{"compound": "tetragonal polymorph of Hf0.5Zr0.5O2 (P42/nmc) with 6.25% of its cation sites taken by Ca and 6.25% by W", "system": "fully relaxed, single Hf14Zr14Ca2W2O64 SQS", "method": "LDA", "remark": "not checked against measurements; the tetragonal cell is distorted, and is tetragonal only on average", "mean optical permittivity": 5.40}
{"compound": "Hf0.5Zr0.5O2:La,Ce (P21/c monoclinic), La on 6.25% and Ce on 3.12% of cation sites, compensating vacancies on 1.56% of O sites", "system": "fully relaxed, single Zr15Hf14La2CeO63 SQS", "method": "HSE06", "remark": "not checked against measurements", "mean optical permittivity": 4.41}
{"compound": "ZrO2 (polar orthorhombic Pca2₁) doped with Pb on 9.38% of the cation sublattice and charge-balanced by vacancies on 4.69% of O sites", "system": "fully relaxed, single Zr29Pb3O61 SQS", "method": "r²SCAN", "remark": "not checked against measurements", "mean optical permittivity": 5.15}
{"compound": "charge-compensated Ba-doped tetragonal Hf0.5Zr0.5O2 (P42/nmc) with Ba on 3.12% of cation sites and vacancies on 1.56% of O sites", "system": "film constrained in plane to the (111) net of the polar phase, biaxially strained by -3%, own lowest-energy orientation, alloy modeled by one Zr16Hf15BaO63 SQS", "method": "r²SCAN+rVV10", "remark": "not checked against measurements; the tetragonal cell is distorted, and is tetragonal only on average", "mean optical permittivity": 4.74}
{"compound": "tetragonal (P42/nmc) HfO2 with Er on 12.5% of the cation sites and compensating vacancies on 3.12% of the O sites", "system": "stress-free, one quasi-random Hf28Er4O62 cell", "method": "r²SCAN+rVV10", "remark": "not checked against measurements; the tetragonal cell is distorted, and is tetragonal only on average", "mean optical permittivity": 4.65}
{"compound": "t-phase ZrO2 (space group P42/nmc) with 6.25 cation% Si", "system": "film constrained in plane to the (111) net of the polar phase, biaxially strained by +2%, own lowest-energy orientation, alloy modeled by one Zr30Si2O64 SQS", "method": "PBEsol", "remark": "not checked against measurements; the tetragonal cell is distorted, and is tetragonal only on average", "mean optical permittivity": 5.37}
{"compound": "monoclinic (P21/c) ZrO2 with Al on 3.12% of the cation sites and Ta on 3.12% of the cation sites", "system": "stress-free, one quasi-random Zr30AlTaO64 cell", "method": "LDA", "remark": "not checked against measurements", "mean optical permittivity": 5.28}
{"compound": "polar orthorhombic (space group No. 29) ZrO2 with Ce on 12.5% of cation sites, the dopants arranged to fill adjacent cation planes normal to c in turn", "system": "Zr28Ce4O64 periodic cell, no epitaxial constraint, relaxed lattice", "method": "HSE06", "remark": "not checked against measurements", "mean optical permittivity": 4.80}
{"compound": "Dy-doped m-HfO2 (P21/c), 18.8 cat% Dy, with 4.69% compensating O vacancies", "system": "fully relaxed, single Hf26Dy6O61 SQS", "method": "PBEsol", "remark": "not checked against measurements", "mean optical permittivity": 4.76}
{"compound": "Tm-doped m-HfO2 (P21/c), 12.5 cat% Tm, with 3.12% compensating O vacancies", "system": "fully relaxed, single Hf28Tm4O62 SQS", "method": "LDA", "remark": "not checked against measurements", "mean optical permittivity": 4.84}
{"compound": "cation-anion co-doped m-Hf0.5Zr0.5O2 (P21/c), Ta on 3.12% of cation sites, N on 1.56% of anion sites", "system": "fully relaxed, single Zr16Hf15TaO63N SQS", "method": "PBEsol", "remark": "not checked against measurements", "mean optical permittivity": 5.22}
{"compound": "tetragonal P42/nmc Hf0.5Zr0.5O2 with Gd substituting 3.12% of the cation sites and F substituting 1.56% of the anion sites", "system": "fully relaxed, single Zr16Hf15GdO63F SQS", "method": "r²SCAN+rVV10", "remark": "not checked against measurements", "mean optical permittivity": 4.89}
{"compound": "ZrO2 (polar orthorhombic Pca2₁) doped with Fe on 12.5% of the cation sublattice and charge-balanced by vacancies on 3.12% of O sites", "system": "fully relaxed, single Zr28Fe4O62 SQS", "method": "r²SCAN+rVV10", "remark": "not checked against measurements", "mean optical permittivity": 5.17}
{"compound": "tetragonal (P42/nmc) Hf0.5Zr0.5O2 with Si on 6.25% of the cation sites and uncompensated vacancies on 3.12% of the O sites", "system": "stress-free, one quasi-random Hf15Zr15Si2O62 cell", "method": "r²SCAN", "remark": "not checked against measurements; the tetragonal cell is distorted, and is tetragonal only on average", "mean optical permittivity": 5.12}
{"compound": "In-doped m-HfO2 (P21/c), 18.8 cat% In, with 4.69% compensating O vacancies", "system": "fully relaxed, single Hf26In6O61 SQS", "method": "r²SCAN", "remark": "not checked against measurements", "mean optical permittivity": 4.41}
{"compound": "tetragonal (P42/nmc) Hf0.5Zr0.5O2 co-doped with Gd on 6.25% and Ce on 3.12% of the cation sites, with compensating vacancies on 1.56% of the O sites", "system": "fully relaxed, single Zr15Hf14Gd2CeO63 SQS", "method": "PBEsol", "remark": "not checked against measurements", "mean optical permittivity": 5.41}
{"compound": "m-phase Hf0.5Zr0.5O2 (P21/c) with a silicon content of 18.8% of all cations", "system": "fully relaxed, single Hf13Zr13Si6O64 SQS", "method": "PBEsol", "remark": "not checked against measurements", "mean optical permittivity": 4.84}
{"compound": "tetragonal polymorph of ZrO2 (P42/nmc) with 3.12% of its cation sites taken by In and 3.12% by Ta", "system": "fully relaxed, single Zr30InTaO64 SQS", "method": "r²SCAN", "remark": "not checked against measurements", "mean optical permittivity": 5.07}
{"compound": "Pca21-phase ZrO2 doped with 6.25% La and 6.25% Ga (cation-site basis) and containing 3.12% compensating O vacancies (O-site basis)", "system": "fully relaxed, single Zr28La2Ga2O62 SQS", "method": "r²SCAN", "remark": "not checked against measurements; the polar phase is strongly distorted", "mean optical permittivity": 4.88}
{"compound": "polar orthorhombic (Pca21) ZrO2 with B on 6.25% of the cation sites and compensating vacancies on 1.56% of the O sites", "system": "stress-free, one quasi-random Zr30B2O63 cell", "method": "HSE06", "remark": "not checked against measurements", "mean optical permittivity": 4.53}
{"compound": "monoclinic (P21/c) HfO2 with In on 3.12% of the cation sites and Nb on 3.12% of the cation sites", "system": "stress-free, one quasi-random Hf30InNbO64 cell", "method": "HSE06", "remark": "not checked against measurements", "mean optical permittivity": 4.31}
{"compound": "charge-compensated Gd-doped tetragonal ZrO2 (P42/nmc) with Gd on 6.25% of cation sites and vacancies on 1.56% of O sites", "system": "film constrained in plane to the (111) net of the polar phase, biaxially strained by -3%, own lowest-energy orientation, alloy modeled by one Zr30Gd2O63 SQS", "method": "r²SCAN", "remark": "not checked against measurements; the tetragonal cell is distorted, and is tetragonal only on average", "mean optical permittivity": 4.83}
{"compound": "charge-compensated Sr-doped tetragonal Hf0.5Zr0.5O2 (P42/nmc) with Sr on 6.25% of cation sites and vacancies on 3.12% of O sites", "system": "film constrained in plane to the (001) net of the polar phase, biaxially strained by 0%, own lowest-energy orientation, alloy modeled by one Hf15Zr15Sr2O62 SQS", "method": "PBEsol", "remark": "not checked against measurements; the tetragonal cell is distorted, and is tetragonal only on average", "mean optical permittivity": 5.19}
{"compound": "monoclinic HfO2 (P21/c), 12.5% Ce on cation sites, with adjacent dopant planes stacked along the polar phase's c axis", "system": "Hf28Ce4O64 periodic cell, no epitaxial constraint, relaxed lattice", "method": "LDA", "remark": "not checked against measurements", "mean optical permittivity": 5.31}